DFT results

| Formula | Space group | System | Functional | Remark | Result |
|---|---|---|---|---|---|
| Rh(111) (clean surface) | - | ordered monolayer of the alkyne C8H6 (R-C≡CH → RCC* + ½ H2, R = phenyl), 3.22 molecules per nm², 1 per cell | rev-vdW-DF2 | not checked against measurements | monolayer formation energy per molecule from the uncoated substrate and the vapor (negative values favorable) -2.36 eV; grafting energy per unit area from the vapour onto the ungrafted surface (negative = favourable) -7.6 eV/nm²; substrate work function before coating 5.46 eV |
| dinickel silicide | Pnma, No. 62 | freestanding [010]-oriented nanowire, 1.05 nm in diameter,, 30 atoms per repeat, as Ni20Si10 | DFT-r2SCAN | magnetic here, unlike the bulk, perhaps spuriously; functionals differ widely on its moments; its moments gain little, and may vanish with more k-points | N(EF) 0.453 states/(eV atom) |
| antipolar o-ZrO2 (211) film (Pbca, freestanding, 5 cation layers thick) | - | indexed on a 10.1 × 5.3 × 5.1 Å cell, with 4 × (O replaced by NH) on each face per 91 Å² cell | r²SCAN+rVV10 | not checked against measurements; sensitive to the arrangement of H; the k-mesh can miss a band edge | ionization energy averaged over both surfaces 5.74 eV; χ (mean of both faces) 2.20 eV; computed bandgap energy (counting any surface states) 3.5 eV |
| antipolar orthorhombic (Pbca) ZrO2 doped with 3.12 cat.% Zn, charge-compensated by oxygen vacancies on 1.56% of the O sites | - | clamped to the polar phase's (111) plane at 0% biaxial strain, in its own lowest orientation, one quasi-random Zr31ZnO63 cell | r²SCAN+rVV10 | - | mean net Bader charge of Zn 1.37 e; mean net Bader charge of Zr 2.69 e; mean net Bader charge of O -1.34 e |
| a-In-Zn-O (cation ratio In:Zn = 5:1) | - | O atom (bonded to 4 In; 3.05 Å from the defect) at interstitial H (charge +1; as a hydroxyl; nearest metals In at 2.7 Å, Zn at 2.7 Å, In at 2.8 Å, In at 2.9 Å and In at 3.2 Å) | HSE06 on r²SCAN geometries | such values missed their lab check; a learned potential made the glass; includes a lasting rearrangement of the glass | ¹⁷O quadrupole coupling constant (C_Q) 3.09 MHz |
| diffusion of the pair of substitutional S and a vacancy on Ni sites along the coincidence interface of NiAl(110) with two sheets of graphene | - | matched at 9:20 surface cells, rotated by 30°, graphene strained by 0.8% and -1.2% | RPBE+D4 | the same calculation in r2SCAN missed its lab check; an idealized interface; a path might leave an antisite behind | barrier height for diffusive migration along [1-10] 2.24 eV; lowest activation energy for migration along the boundary minus that in the bulk -0.69 eV; migration barrier in the easiest direction minus the bulk's, plus the segregation energy -3.33 eV |
| SiO2 on Si0.75Ge0.25(110) strained to the silicon lattice | - | Si dangling bond (backed by three Si, a centre of the Pb family) near the interface, 0.9 Å into the Si0.75Ge0.25 from interface 1, total charge 0, reaction: Si-H + H2O → Si-OH + H2 | RPBE | one path at one site in one model; not checked against measurements | forward energy barrier 1.49 eV; activation energy for the reverse reaction, Ea,r 1.83 eV; energy change of the reaction (products minus reactants) -0.35 eV |
| monoclinic hafnium oxide | P21/c, No. 14 | N-on-O substitution next to a N-on-O substitution, on the O site with 3 Hf neighbours at a mean 2.08 Å and the O site with 3 Hf neighbours at a mean 2.08 Å, net spin 0 μB at charge 0 and 1 μB at charge -1, in a metastable form at charge -1 | DFT-r2SCAN | it has rearranged away from the named sites; one charge is never the lowest (negative U); the host also self-traps holes; such energies were too low in their lab check | vertical emission energy for radiative hole capture at charge state -1 2.95 eV |
| initial complex formed between Ta(CH3)3Cl2 and SiHCl in the gas phase en route to the insertion product Ta(SiHCl2)(CH3)3Cl | - | singlet | PBE0-D3(BJ)//ωB97X-D3(BJ) | not checked against measurements | relative enthalpy at 298 K (vs. separated reactants) -88.8 kJ mol⁻¹ |
| BAs (F-43m) with 3.12% of the As atoms replaced by S (1.1×10²¹ cm⁻³) | - | periodic array of neutral dopants, at the undoped r2SCAN lattice, no spin-orbit coupling | TASK on r²SCAN geometries | not checked against measurements | Fermi level relative to the conduction band minimum of the undoped host at the same electron concentration with a jellium background 0.313 eV |
| α-alumina | R-3c, No. 167 | Ga-on-Al substitution next to an Al vacancy, charge -2, spin 1/2, about C1 symmetry, nucleus: O with 3 Al at 1.77 to 1.85 Å, 2.71 Å from the atom with the most spin | DD-PBE0 on HSE06 geometries | - | ¹⁷O A_iso -4.76 MHz; ¹⁷O anisotropic HFCC A_aniso (A∥ = A_iso + 2A_aniso) -3.85 MHz; quadrupolar coupling constant χ of oxygen-17 3.93 MHz; spin-up minus spin-down electron count in the atom's Voronoi cell 0.019 electrons |
| amorphous Ga-Zn oxide (Ga:Zn = 1:5) | - | O atom (bonded to 4 Zn; 3.23 Å from the defect) at an O vacancy (charge 0; the missing O was bonded to 4 Zn; nearest metals Zn at 1.5 Å, Zn at 1.7 Å, Zn at 2.4 Å, Zn at 2.9 Å and Zn at 3.0 Å) | HSE06 on r²SCAN geometries | such values missed their lab check; a learned potential made the glass; includes a lasting rearrangement of the glass | ¹⁷O quadrupole coupling constant (C_Q) -1.98 MHz |
| disilicon dinitride oxide | - | silicon recoil atom, sinoite structure, axes c < b < a, bonded to 3 N and 1 O, 200-atom cell at 0 K, kicked about 3° off [-100], 15° from pointing at a bonded neighbour, on a line that passes 0.2 Å from the Si atom 3.1 Å ahead | r²SCAN molecular dynamics | - | peak displacement of the struck atom (11.9 eV recoil) 0.64 angstrom; peak displacement of the struck atom (17.2 eV recoil) 0.79 angstrom; peak displacement of the struck atom (20.6 eV recoil) 1.14 angstrom; peak displacement of the struck atom (24.8 eV recoil) 1.18 angstrom; peak displacement of the struck atom (27.1 eV recoil) 1.16 angstrom; peak displacement of the struck atom (29.7 eV recoil) 1.29 angstrom |
| bare zinc-blende ZnS(110) | - | Cl atom (bonded to Mo; one of 2 alike) of intact adsorbed MoO2Cl2, coverage 0.82 per nm² | PBEsol ΔSCF on r²SCAN+rVV10 geometries | not checked against measurements; less sure, as electrons probably drifted into a level that the hole pulls down | Cl 2p3/2 binding energy minus that of Cl bonded to Mo in gaseous MoO2Cl2 -2.30 eV |
| a-In-Ga-O (cation ratio In:Ga = 3:1) | - | O atom (bonded to 3 In and 1 Ga; 3.95 Å from the defect) at interstitial H (charge +1; as a hydroxyl; nearest metals In at 2.7 Å, In at 2.7 Å, In at 2.8 Å, In at 2.9 Å and In at 3.0 Å) | LAK on r²SCAN geometries | such values missed their lab check; a learned potential made the glass; includes a lasting rearrangement of the glass | ¹⁷O quadrupole coupling constant (C_Q) -0.76 MHz |
| polar orthorhombic (Pca21) ZrO2 with Er on 6.25% of the cation sites and compensating vacancies on 1.56% of the O sites | - | (111) film at +2% biaxial strain, one quasi-random Zr30Er2O63 cell, uniform polarization reversal through the tetragonal structure | HSE06 on r²SCAN+rVV10 geometries | 4f levels left out | computed bandgap energy (at the transition state) 5.2 eV |